Computed values

Within LDA, Ga at the Si position (next to 2 Nb, 9 Si and 3 Ta) in Nb2 Si6 Ta1 (space group C222, No. 21) (substitution level 1/24) is found to have a density of states within about 0.4 eV of the Fermi level of 0.313 states/eV per atom.
A neutral Pd antisite on the As site in As1 Cu3 Pd4 (space group I4/mmm, No. 139) (32-atom host supercell, chemical potentials taken from the elemental phases) was studied in vdW-DF3-opt1 (remark: doubtful: it includes the strain energy of another functional's geometry), where its defect formation energy equals 0.21 eV.
Within GW (G0W0 from r2SCAN), Ge1 Sb1 Sc1 Te4 (space group Cm, No. 8) is found to have a calculated band gap of 0.72 eV.
Se1 Si1 U1 (space group I4/mmm, No. 139) was studied in r2SCAN, where its calculated band gap equals 0.00 eV.
A neutral Po-on-Sc antisite in ScPoBr (space group Pmmn) (24-atom cell) was studied in HSE06+D3(BJ) (remark: doubtful), where its net spin moment of the cell equals 1 μB.
Cl at the S position in Cd1 Hg3 S1 Te3 (space group Amm2, No. 38) (substitution level 1/4) was studied in PBEsol, where its substitution energy equals -0.16 eV.
Fe1 N2 Sr1 (space group P21/c, No. 14) was studied in PBEsol, where its elastic Debye temperature equals 342.2 K.
Within r2SCAN+D3(BJ)+SOC, Zn3S2Te (space group P63mc) is found to have a mean electron mass of 0.16 electron masses.
Within HSE06, the (101) surface of Zr4CoPt (space group P4/mcc) (8.3 Å film) (remark: doubtful: it includes the strain energy of another functional's geometry) is found to have a surface energy of 1.81 J/m².
Within SG4, the (100) B1 C1 U1 surface (space group Cmcm, No. 63) (9.0 Å thin film) is found to have a work function of 3.32 eV.
Zr substituting for Hf in HfAsP (space group P4/nmm) (1 in 8) was studied in PBEsol, where its substitution energy equals -0.26 eV.
A neutral C vacancy (next to 2 Hf and 4 Nb) in Hf4NbC2N3 (space group I4mm) (50-atom cell, from the pure elements) was studied in r2SCAN, where its defect formation energy equals 0.97 eV.
Within HSE06, Al1 Cu1 Pt2 (space group I4/mmm, No. 139) is found to have a density of states within about 0.2 eV of the Fermi level of 0.185 states/eV per atom and a mean Fermi velocity of 12.25 10⁵ m/s.
Within HSE06, Ca1 In2 Ni1 (space group Cmcm, No. 63) is found to have a density of states within about 0.2 eV of the Fermi level of 0.359 states/eV per atom.
Within PBEsol, Ni7 Pt3 (space group Pmm2, No. 25) is found to have a density of states within about 0.4 eV of the Fermi level of 1.503 states/eV per atom, a spin polarisation near the Fermi level of -48.05 % and a largest spin moment on one atom of 0.704 μB.
The (100) surface of Au2Zn2In (space group P4/mbm) (11.7 Å film) was studied in HISS+SOC, where its work function equals 4.60 eV.
Within HSE06, Br3 Cl3 Pt1 Ra1 (space group Cm, No. 8) is found to have a volume of 31.8 Å³ per atom.
AgIn2AsSe2 (space group I-4m2) was studied in HSE06, where its calculated smallest direct gap equals 0.572 eV.
Within r2SCAN+rVV10, Te at the S position (site 1 of 6) in As3 Bi1 S6 (space group P21/m, No. 11) (substitution level 1/24) is found to have a calculated widest gap near the Fermi level of 0.970 eV and a calculated gap between filled and empty levels of 0.970 eV.
the (101) t-HfO2 surface (14.6 Å thin film) was studied in TASK, where its ionization potential equals 6.89 eV.
S1 Sn3 Zr5 (space group P63/mcm, No. 193) was studied in HSE06, where its density of states within about 0.4 eV of the Fermi level equals 0.370 states/eV per atom.
Al at the Si position in Ni6 S2 Si1 (space group I4mm, No. 107) (substitution level 1/4) was studied in r2SCAN+SOC (remark: doubtful: it includes the strain energy of another functional's geometry), where its substitution energy equals -0.23 eV.
C substituting for O (site 3 of 3) in SrTa4O11 (space group P6322) (1 in 22) was studied in HSE06, where its calculated widest gap near the Fermi level equals 2.482 eV, its calculated gap between filled and empty levels equals 2.482 eV and its net spin moment of the cell equals 2 μB.
Within PBEsol, Se at the P position in a sheet of Al1 Li1 P2 S6 (substitution level 1/8) is found to have a lattice constant a of 6.774 Å, a lattice constant b of 10.40 Å, a height between the outermost atoms of 3.173 Å, a mean distance from the doped site to its 4 nearest neighbours of 2.328 Å and a change in area per atom of 1.486 %.
Within r2SCAN, Ta substituting for Mg in MgCu2SiS4 (space group Pmn21) (1 in 4) is found to have a net spin moment of the cell of 1 μB and a largest spin moment on one atom of 0.548 μB.
Within PBEsol, the (10-10) Al3 Mg2 Rh1 surface (space group P63/mmc, No. 194) (4.5 Å thin film) is found to have a density of states within about 0.2 eV of the Fermi level of 0.621 states/eV per atom.
the (001) Mg1 Sb1 Zr1 surface (space group I4/mmm, No. 139) (14.7 Å thin film) was studied in PBEsol, where its surface energy equals 0.61 J/m².
Within PBEsol, the (11-20) ordered YTe0.5Se0.5 surface (space group P63/mmc, No. 194) (4.1 Å thin film) is found to have a mean distance to the nearest neighbour of 2.805 Å, a distance between the film's outermost nuclei of 3.287 Å and a shortest distance between two atoms of 2.745 Å.
Within vdW-DF2, Sb substituting for Ni in NiO (space group Fm-3m) (1 in 16) (remark: not the ground state) is found to have a density of states within about 0.4 eV of the Fermi level of 0.397 states/eV per atom, a spin polarisation near the Fermi level of -31.05 %, a net spin moment of the cell of 27.93 μB and a largest spin moment on one atom of 1.530 μB.
the (100) ordered ZnS0.8Te0.2 surface (space group I-4, No. 82) (13.0 Å thin film) was studied in r2SCAN+D3(BJ), where its ionization potential equals 5.88 eV.
Within BEEF-vdW, Ag2 Ga1 Ge1 Sr1 (space group I4mm, No. 107) is found to have a density of states within about 0.4 eV of the Fermi level of 0.408 states/eV per atom.
Ba at the Rb position in Cu1 O1 Rb1 (space group I4/mmm, No. 139) (substitution level 1/12) was studied in TM, where its calculated widest gap near the Fermi level equals 1.133 eV and its calculated gap between filled and empty levels equals 0.000 eV.